Computed values

Compound & Space group & Method & Result \\
\hline
rhombohedral La₂Al₂Se & R3̄m & LDA & computed band gap 0.00 eV \\
monoclinic ordered GeS₀.₅Te₁.₅ & Cm & LDA & volume 30.6 Å³/atom \\